Simulation summary

At the r²SCAN ΔSCF level, the O atom (of those within 4 Å) whose 1s level changes most at an O vacancy (charge +2) in a-In–Ga–Zn–O with cation ratio In:Ga:Zn = 4:2:3 (remark: not checked against measurements; a learned potential made the glass; some sites aren't minima in HSE06; some sites include a lasting rearrangement of the glass) shows a scatter (1σ) of the core-level O 1s binding-energy shift (over 21 sites) of 0.57 eV.